Calculated properties

LDA gives In2Ga2As3Sb (P3m1) (+0.5% biaxial strain in the (0001) plane) a strain energy Es of 0.517 meV per atom and an average in-plane stress (tensile positive) of 0.615 GPa.
HSE06 predicts that ZrTi2GeO8 (No. 82) (remark: without LO-TO splitting) has a maximum zone-center phonon frequency (no LO-TO splitting) of 803 1/cm.
HSE12s gives HfGe (Cmcm) (remark: doubtful) a Fermi-surface average of vF of 4.837 10⁵ m/s.
SOGGA11 gives FePb (No. 65) a magnetization M of 1.12 μB/atom.
r²SCAN gives ordered SbP0.75As1.25Al (No. 8) a crystal density of 4.138 g/cm3, a mean nearest-neighbour (NN) spacing of 2.466 Å, a cell length a of 13.23 Å, a b-axis length of 3.946 Å, a c-axis lattice parameter of 17.26 Å and a conventional unit-cell parameter β of 108.8 degrees.
PBEsol gives MgGa2GeN4 (I-42m) (-0.5% uniaxial strain along [001]) (remark: without LO-TO splitting) a maximum zone-center phonon frequency (no LO-TO splitting) of 709 1/cm.
MS1 predicts that Zr2CSi (No. 31) has a V/N of 16.4 Å³ per atom.
rSCAN gives MgMnSi (No. 129) (remark: not the ground state) a density of states within about 0.2 eV of the Fermi energy of 0.518 states/eV per atom, a spin polarization near the Fermi level of -25.80 % and a largest atomic spin magnetic moment of 2.543 μ_B.